Calculated properties

When Y5ScP2As3Sb in Cm is calculated with DFT-HSE06, the formation energy is -1.68 eV per atom.

When ZnCdO4 in P21/c is calculated with DFT-PBEsol, the longitudinal speed of sound in a polycrystal is 5.780 km/s, the transverse speed of sound in a polycrystal is 2.846 km/s and the elastic Debye temperature is 427.9 K.